According to r2SCAN+rVV10, the (10-10) facet of Th5CoSb3 in P6_3/mcm, hexagonal has a surface energy of 1.10 J/m². At the r²SCAN level, the (0 1 1) facet of Ba2ZnS3 in Pnma, orthorhombic shows a surface energy of 0.54 J/m². According to r2SCAN+rVV10, the (10-2) surface of Ba2GeTe2S2 in P21/m has a surface energy of 0.46 J/m². According to GGA-PBEsol, the (11-26) facet of rhombohedral Ni3C (ISPIN = 1) has a surface energy of 2.31 J/m². According to r²SCAN, the (110) surface of Bi3ScMo2O12 in C2/c has a surface energy of 0.48 J/m². At the r²SCAN level, the (1 1 1) facet of Ac2Be2O5 in C2/c, monoclinic shows a surface energy of 1.04 J/m². According to r²SCAN, the (1 1 2) facet of SmMg2Ga4 in Immm, orthorhombic has a surface energy of 0.94 J/m². According to r²SCAN, the (1 1 0) facet of Ba4SnSb in I4mm, tetragonal has a surface energy of 0.29 J/m². At the r²SCAN level, the (1 1 0) facet of In2V2O7 in C2/m, monoclinic shows a surface energy of 0.90 J/m². According to r²SCAN, the (10-11) facet of Na2Sr2Ag15 in R-3m, rhombohedral has a surface energy of 0.73 J/m². According to r2SCAN+rVV10, the (0 0 1) facet of CsCd4P3 in P4/mmm, tetragonal has a surface energy of 0.36 J/m². At the r²SCAN level, the (0 0 1) facet of alpha-MgAgSb shows a surface energy of 0.50 J/m². According to r²SCAN, the (0 0 1) facet of Ba3Ga3As in Imm2, orthorhombic has a surface energy of 0.30 J/m². According to r2SCAN+rVV10, the (10-17) facet of NaTaN2 in R-3m, rhombohedral has a surface energy of 1.27 J/m². According to r²SCAN, the (112) surface of Sr2Pt4As3 in I-4m2 has a surface energy of 0.81 J/m². At the r²SCAN level, the (2 1 1) facet of Tb5Tl3 in I4/mcm, tetragonal shows a surface energy of 1.04 J/m².